Simulation summary

Crystal, System, Functional, Distance between F and its nearest neighbor Ru in the 0 charge state [Å], Displacement of F from the lattice site in charge state 0 [Å]
FeSi-type RuSi, fluorine-on-silicon substitution (F_Si), DFT-r2SCAN, 2.14, 0.30